- zinc-blende gallium antimonide (F-43m), interstitial copper atom (Cu_i), in the q = +1 charge state: DFT-PBEsol (remark: the host's gap nearly or wholly closes in this functional) stretching force constant between Cu and Ga (the 3 nearest Ga) 1.7 eV/Å², stretching force constant between Cu and Sb (the 3 nearest Sb) 2.8 eV/Å²